Task: estimate the HSE06 (our DFT code, free layers: 2, layers: 4, spin orbit: False) result for O/Ir(111) (remark: may be unconverged).
Answer: ΔΦ at 1/4 ML 0.23 eV

Q: What does r2SCAN (our DFT code) give for oxygen on a monolayer of Co on Rh(111) at -4% strain (remark: may be unconverged)?
A: The ΔΦ at 1/4 ML is 0.54 eV.

Q: What does HSE06 (VASP, free layers: 2, k points: 12, layers: 4) give for O adsorbed on monolayer Sc on Hf(0001) (remark: may be unconverged)?
A: The ΔΦ at 1/4 ML is -0.47 eV.

Q: What does the mean of r2SCAN and BEEF-vdW give for oxygen on a monolayer of Hf on Ta on Hf(0001) (remark: may be unconverged)?
A: The ΔΦ at 1/4 ML is -0.11 eV.